Simulation summary

Q³ α-cristobalite SiO2(101) surface (4.9 SiOH nm⁻²), band of the rock of CH3 bonded to Si (the 3rd highest in wavenumber of 3 such; one mode per cell) at the reacting site before the step O-SiMe3* + InMe3 → O-InMe2* + SiMe4 (earlier: SiMe3(NMe2) binds at O-H and loses NMe2 as HNMe2), 1.6 nm² supercell; PBEsol (remark: such values missed their lab check in r2SCAN+rVV10; less sure, as it couples to atoms that were held); harmonic wavenumber 640 cm-1